Calculated properties

## ZnCdMg₂Te₄ (space group P-4m2, no. 115), at 3 GPa
rSCAN results
mean atomic volume: 30.8 A^3/atom